First-principles data

GGA-PBEsol run on intermetallic In4Sn2GaBi (space group P-4m2) finished: formation energy = 0.03 eV/atom
rVV10 run on intermetallic Ta4Pd (space group P-1) finished: density of states within about 0.4 eV of the Fermi level = 0.863 states/eV per atom
DFT-LDA run on intermetallic Mn2FePdNi8 (space group Amm2) finished: density of states within about 0.4 eV of the Fermi level = 1.037 states/eV per atom, spin polarisation near the Fermi level = -4.06 %, largest spin moment on one atom = 3.330 μB
DFT-LDA run on rubidium gadolinium oxide RbGdO2 (space group R-3m), (11-20) surface, 7.0 Å film finished: largest spin moment on one atom = 6.829 μB